Calculated properties

| Crystal | Symmetry | Theory | Computed E_gap [eV] |
|---|---|---|---|
| InGaAl2N4 (indium gallium aluminum nitride) | P-42m | SCAN0 | 4.10 |